DFT results

crystal & symmetry & case & theory & result \\
\hline
4H-ZnS & - & shear strain of +3% between the [11$\bar{2}$0] and [1$\bar{1}$00] directions & PBEsol & mean NN distance 2.314 Å; shortest S–X distance (X in the first shell) 2.314 Å; d$_{max}$ from S to its first coordination shell 2.325 Å \\
ScAl2N3 & Cm & +2.4% uniaxial strain along [100], other dimensions held & PBE & mean NN distance 1.946 Å; shortest Sc–X distance (X in the first shell) 2.037 Å; d$_{max}$ from Sc to its first coordination shell 2.159 Å \\
In3GaTe2Se2 & - & sheet, +2% uniaxial strain in its plane, at right angles to a shortest lattice vector, other dimensions held & PBEsol & mean NN distance 2.642 Å; separation of the outermost nuclei along the surface normal 5.571 Å; shortest Te–X distance (X in the first shell) 2.686 Å; d$_{max}$ from Te to its first coordination shell 2.833 Å \\
ScGe2SbTe5 & P3m1 & +3% biaxial strain in the (0001) plane, other dimensions held & rev-vdW-DF2 & mean NN distance 2.977 Å; shortest Te–X distance (X in the first shell) 2.915 Å; d$_{max}$ from Te to its first coordination shell 3.293 Å \\
Mo1 S2 Se2 Ta1 & P$\bar{6}$m2 & shear strain of +4.5% between the [11$\bar{2}$0] and [1$\bar{1}$00] directions & PBE+D3(BJ) & mean NN distance 2.480 Å; shortest Mo–X distance (X in the first shell) 2.513 Å; d$_{max}$ from Mo to its first coordination shell 2.545 Å \\
As1 Ga3 P1 Sb1 & P3m1 & +1.5% equibiaxial strain in (0001), other strain components zero & PBEsol & mean NN distance 2.451 Å; shortest Ga–X distance (X in the first shell) 2.373 Å; d$_{max}$ from Ga to its first coordination shell 2.657 Å \\
BiAsSe2Te & - & sheet, +2% biaxial strain in its plane & PBE & mean NN distance 2.842 Å; separation of the outermost nuclei along the surface normal 6.930 Å; shortest Te–X distance (X in the first shell) 3.016 Å; d$_{max}$ from Te to its first coordination shell 3.272 Å \\
Al1 Ga1 Sb3 Tl1 & Imm2 & using the InGaAlSb$_3$ cell parameters & PBEsol & mean NN distance 2.685 Å; Tl-site bond length averaged over the 4 nearest neighbours 2.820 Å \\
As2 In5 P3 & Cm & uniaxial strain ∥ [001]: -1.5%, transverse dimensions constant & r2SCAN & mean NN distance 2.559 Å; shortest As–X distance (X in the first shell) 2.614 Å; d$_{max}$ from As to its first coordination shell 2.623 Å \\
Hg1 Mg1 Se2 & R3m & using the MgHgS$_2$ cell parameters & r2SCAN & mean NN distance 2.485 Å; Se-site bond length averaged over the 4 nearest neighbours 2.512 Å \\
Mo1 Re1 S4 & - & isolated sheet, in-plane strain: +4%, biaxial & PBE & mean NN distance 2.404 Å; separation of the outermost nuclei along the surface normal 3.054 Å; shortest S–X distance (X in the first shell) 2.395 Å; d$_{max}$ from S to its first coordination shell 2.479 Å \\
S2 Ti1 & - & isolated sheet & r2SCAN & mean NN distance 2.425 Å; separation of the outermost nuclei along the surface normal 2.809 Å; unit-cell parameter a 3.425 Å; Ti-site bond length averaged over the 6 nearest neighbours 2.425 Å \\
Ge2 N4 Si1 & Pm & shear strain of +2.4% between the [001] and [010] directions & PBEsol & mean NN distance 1.785 Å; shortest N–X distance (X in the first shell) 1.737 Å; d$_{max}$ from N to its first coordination shell 1.874 Å \\
Cd2 O1 S1 & P4/mmm & +1% equibiaxial strain in (110), other strain components zero & r2SCAN & mean NN distance 2.542 Å; shortest O–X distance (X in the first shell) 2.542 Å; d$_{max}$ from O to its first coordination shell 2.607 Å \\
S2 W1 & P6$_3$/mmc & uniaxial strain ∥ [11$\bar{2}$0]: +2%, transverse dimensions constant & PBE+D3(BJ) & mean NN distance 2.405 Å; shortest W–X distance (X in the first shell) 2.405 Å; d$_{max}$ from W to its first coordination shell 2.419 Å \\
Hf1 Pt2 S8 Ti1 & C2/m & using the HfTiSn$_2$S$_8$ cell parameters & r2SCAN & mean NN distance 2.448 Å; Pt-site bond length averaged over the 6 nearest neighbours 2.434 Å \\
Ga1 In1 N2 & P3m1 & +4.5% equibiaxial strain in (0001), other strain components zero & PBEsol & mean NN distance 2.052 Å; shortest Ga–X distance (X in the first shell) 1.956 Å; d$_{max}$ from Ga to its first coordination shell 2.104 Å \\
As1 Ge1 P1 Zn1 & R3m & +2% equibiaxial strain in (0001), other strain components zero & PBE & mean NN distance 2.435 Å; shortest As–X distance (X in the first shell) 2.429 Å; d$_{max}$ from As to its first coordination shell 2.436 Å \\
BeCdO2 & P3m1 & on the lattice of BeZnO2 & PBE & mean NN distance 1.683 Å; Cd-site bond length averaged over the 4 nearest neighbours 2.049 Å \\
As2 Bi2 S2 Se3 Te1 & - & isolated sheet & PBE & mean NN distance 2.683 Å; separation of the outermost nuclei along the surface normal 7.082 Å; unit-cell parameter a 3.982 Å; cell parameter along the b axis 6.994 Å; As-site bond length averaged over the 6 nearest neighbours 2.779 Å \\
La1 Lu1 O3 & P3m1 & shear strain of +6.75% between the [0001] and [1$\bar{1}$00] directions & PBE & mean NN distance 2.256 Å; d$_{max}$ from O to its first coordination shell 3.159 Å \\
BaSrTi2O6 & R3m & -2.4% biaxial strain in the (0001) plane, other dimensions held & PBE & mean NN distance 2.065 Å; shortest Ti–X distance (X in the first shell) 1.895 Å; d$_{max}$ from Ti to its first coordination shell 1.896 Å \\
O6 Si2 Sn1 & C2 & -2.25% equibiaxial strain in (001), other strain components zero & PBEsol & mean NN distance 1.661 Å; shortest Si–X distance (X in the first shell) 1.622 Å; d$_{max}$ from Si to its first coordination shell 1.639 Å \\
Cl1 Pb1 Sb1 Sn1 & R3m & +2% equibiaxial strain in (0001), other strain components zero & PBEsol & mean NN distance 3.077 Å; shortest Cl–X distance (X in the first shell) 3.119 Å; d$_{max}$ from Cl to its first coordination shell 3.256 Å \\
TiWCo3Ni3 & Pmm2 & on the lattice of TiWRu3Ni3 & PBE & mean NN distance 2.604 Å; Co-site bond length averaged over the 12 nearest neighbours 2.647 Å \\
Sc4Ir7Co & C2/m & +2.4% uniaxial strain along [001], other dimensions held & PBEsol & mean NN distance 2.669 Å; shortest Sc–X distance (X in the first shell) 2.945 Å; d$_{max}$ from Sc to its first coordination shell 3.214 Å \\
Ge1 N8 Si5 & R$\bar{3}$m & +2.4% equibiaxial strain in (0001), other strain components zero & PBE & mean NN distance 1.860 Å; shortest Ge–X distance (X in the first shell) 1.992 Å; d$_{max}$ from Ge to its first coordination shell 1.992 Å \\
S1 Se5 Zr3 & - & isolated sheet & PBE & mean NN distance 2.652 Å; separation of the outermost nuclei along the surface normal 3.207 Å; unit-cell parameter a 3.774 Å; cell parameter along the b axis 19.60 Å; Zr-site bond length averaged over the 6 nearest neighbours 2.680 Å \\
N6 Nb5 & P6$_3$/mcm & -2.4% equibiaxial strain in (10$\bar{1}$0), other strain components zero & PBE & mean NN distance 2.115 Å; shortest Nb–X distance (X in the first shell) 2.102 Å; d$_{max}$ from Nb to its first coordination shell 2.188 Å \\
BaLa2ZrO6 & P21/c & -3% uniaxial strain along [010], other dimensions held & PBEsol & mean NN distance 2.190 Å; shortest O–X distance (X in the first shell) 2.076 Å; d$_{max}$ from O to its first coordination shell 2.528 Å \\
C5 Pb1 Si5 Sn1 & P3 & using the GeSi$_5$C$_5$Sn cell parameters & PBE & mean NN distance 1.965 Å; Pb-site bond length averaged over the 4 nearest neighbours 2.460 Å \\
InGaPAs & R3m & +2.4% biaxial strain in the (0001) plane, other dimensions held & LDA & mean NN distance 2.478 Å; shortest In–X distance (X in the first shell) 2.547 Å; d$_{max}$ from In to its first coordination shell 2.578 Å \\